First-principles data

At the r²SCAN ΔSCF on r²SCAN+rVV10 geometries level, a surface Zr atom (bonded to 6 O, and to Cl of the adsorbate; 1.6 Å below the adsorbate-free surface's top heavy atom; one of 2 alike) beside reacted SiHCl3 (split into Cl2HSi (on O and Zr) and Cl (on Zr)) on hydroxylated monoclinic ZrO2 (-111) facet with 4.5 μ-OH groups per nm² (coverage 0.75 per nm²) (remark: its lab check passed, but had no case like this; its calibration, in a metal, may not carry over; other products may be lower; less sure for a transition metal in a compound) shows a binding energy Eb of the zirconium 3d5/2 level with respect to the vacuum level of the surface without adsorbates (calibrated to one measured line) of 186.26 eV.